When the 99Ru Mössbauer spectrum of Rh1 Ru1 Ti1 Zn1 in P4mm is calculated with r2SCAN, the isomer shift against Ru metal (Ru) is -0.24 mm/s, the quadrupole coupling (Ru) is 0.00 mm/s, the field gradient Vzz (Ru) is 0.037 ×10²¹ V/m² and the field gradient's asymmetry (Ru) is 0.00.
When Rh1 Ru1 Sb1 Ti1 in I-4m2 is calculated with r2SCAN, the states at Fermi level with spin-orbit coupling is 0.19 per eV per atom.
When CsAgHfCl6 in P-31c is calculated with HSE06, the theoretical band gap is 4.43 eV.
We ran r2SCAN+U on ordered Sr1.5Ca0.5CuO3 in Cm and found that its energy of formation is -2.39 eV/atom.
When Fe1 Te1 in Cmme is calculated with r2SCAN+rVV10, the net moment is 0.00 μB/atom.
We ran r2SCAN+rVV10 shifted to the HSE06 gap on Gd1 Te6 Tl9 in I4/m and found that its theoretical onset above band gap is 0.68 eV, its onset of direct absorption at 10 per μm is 1.66 eV, its direct absorption at 589 nm is 41 per μm and its efficiency of an ideal solar cell 0.5 μm thick by direct absorption is 13.7 %.
When C10H8ClN in Pca21 is calculated with r2SCAN+rVV10, the electrons per atom (filled shells, C 2p) is 2.8, the band centre from the valence band top (filled shells, C 2p) is -4.65 eV, the electrons per atom (filled shells, H 1s) is 0.7, the band centre from the valence band top (filled shells, H 1s) is -5.26 eV, the electrons per atom (filled shells, N 2p) is 3.6 and the band centre from the valence band top (filled shells, N 2p) is -3.18 eV.
When Nb3 Ru1 in P4/mmm is calculated with r2SCAN, the absorption of a small sphere in water (400 to 700 nm) is 10 μm²/μm³ and the absorption of a small sphere in water (700 to 1350 nm) is 2.8 μm²/μm³.
When Sc3NiPd2 in P4/mmm is calculated with r2SCAN, the plasma frequency is 5.98 eV, the rms Fermi velocity is 6.14 ×10⁵ m/s, the resistivity times mean free path is 8.80 ×10⁻¹⁶ Ω m², the lowest plasma frequency is 5.92 eV, the highest plasma frequency is 6.11 eV and the resistivity times mean free path along best axis is 8.78 ×10⁻¹⁶ Ω m².
We ran r2SCAN on Ba3Ca2Au4Zn2 in P-3m1 and found that its states at the Fermi level per eV per atom of its element (Ba 5d) is 0.78, its states at the Fermi level per eV per atom of its element (Ca 3d) is 0.31, its states at the Fermi level per eV per atom of its element (Au 5d) is 0.033 and its states at the Fermi level per eV per atom of its element (Zn 3d) is 0.004.
When As1 S3 Se2 Th6 in C2/m is calculated with r2SCAN, the states at the Fermi level per eV per atom of its element (Th 6d) is 0.62, the states at the Fermi level per eV per atom of its element (Th 5f) is 0.41, the states at the Fermi level per eV per atom of its element (As 4s) is 0.001, the states at the Fermi level per eV per atom of its element (As 4p) is 0.054, the states at the Fermi level per eV per atom of its element (Se 4p) is 0.034 and the states at the Fermi level per eV per atom of its element (S 3p) is 0.039.
When NbV2B4 in Immm is calculated with r2SCAN, the nearest neighbours (B–B) is 1.79 Å, the nearest neighbours (V–B) is 2.24 Å and the nearest neighbours (Nb–B) is 2.38 Å.
When Rb6CaCl8 in R-3 is calculated with r2SCAN+rVV10 shifted to the HSE06 gap, the onset of direct absorption at 1 per μm is 6.26 eV, the theoretical onset above band gap is 0.04 eV, the onset of direct absorption at 10 per μm is 6.98 eV, the direct absorption at 589 nm is 0.00 per μm and the efficiency of an ideal solar cell 0.5 μm thick by direct absorption is 0.0 %.
We ran r2SCAN+rVV10 shifted to the HSE06 gap on Cs3 Cu1 K2 P2 in R-3m and found that its refractive index at long wavelengths is 2.44, its electronic permittivity is 5.94, its refractive index at 589 nm is 2.99, its birefringence at long wavelengths is 0.172, its birefringence at 589 nm is 0.487 and its onset of direct absorption at 1 per μm is 2.12 eV.
We ran r2SCAN on Cu12Au3Zn in P4/mmm and found that its states at Fermi level with spin-orbit coupling is 0.28 per eV per atom.
We ran r2SCAN shifted to the HSE06 gap on ordered Rb0.5K1.5ZnSn in Pm and found that its refractive index at long wavelengths is 3.10, its electronic permittivity is 9.62, its refractive index at 589 nm is 4.41, its birefringence at long wavelengths is 0.656, its birefringence at 589 nm is 1.520 and its onset of direct absorption at 1 per μm is 1.00 eV.
We ran r2SCAN+rVV10 on La4SbPSe2 in P2/m and found that its interband ε2 (3 eV) is 6.0 and its interband ε2 (5 eV) is 7.2.
We ran r2SCAN+rVV10 on Br5 Rb2 S1 Ta1 in I4mm and found that its elastic constant (C11) is 36.3 GPa, its elastic constant (C12) is 6.3 GPa, its elastic constant (C13) is 12.5 GPa, its elastic constant (C33) is 24.6 GPa, its elastic constant (C44) is 11.6 GPa and its elastic constant (C66) is 4.9 GPa.
We ran r2SCAN on Ba3RhGa3 in C2/m and found that its electrons per atom (filled shells, Ba 5p) is 5.9, its band centre from the Fermi level (filled shells, Ba 5p) is -13.97 eV, its electrons per atom (filled shells, Rh 4d) is 8.6, its band centre from the Fermi level (filled shells, Rh 4d) is -2.14 eV, its electrons per atom (filled shells, Ga 4s) is 1.5 and its band centre from the Fermi level (filled shells, Ga 4s) is -5.86 eV.
We ran r2SCAN on Ag4 Al2 Ca1 Mg1 in R-3m and found that its absorption of a small sphere in water (400 to 700 nm) is 23 μm²/μm³ and its absorption of a small sphere in water (700 to 1350 nm) is 3.2 μm²/μm³.
When VCrFe6 in Pm-3 is calculated with r2SCAN, the reflectance (450 nm) is 54 %, the reflectance (550 nm) is 62 %, the reflectance (633 nm) is 62 % and the reflectance (650 nm) is 61 %.
We ran r2SCAN+rVV10 on the 119Sn Mössbauer spectrum of Ce2 K2 Se6 Sn1 in C2/m and found that its isomer shift against CaSnO3 or SnO2 (Sn) is 3.69 mm/s, its quadrupole splitting (Sn) is 0.19 mm/s, its field gradient Vzz (Sn) is -2.29 ×10²¹ V/m² and its field gradient's asymmetry (Sn) is 0.24.
When Pd1 Sb1 Zr1 in Pnma is calculated with r2SCAN (remark: metallic, and in good metals electrons carry most of the heat), the bulk over shear modulus is 4.05, the longitudinal sound speed is 4.53 km/s, the transverse sound speed is 1.95 km/s, the mean sound speed is 2.21 km/s, the Debye temperature is 243 K and the minimum lattice thermal conductivity is 0.64 W/(m K).
When Ag2Au4Zn3 in C2/m is calculated with r2SCAN, the mean Bader basin volume (Ag) is 16.1 Å³, the mean Bader basin volume (Au) is 19.5 Å³ and the mean Bader basin volume (Zn) is 12.0 Å³.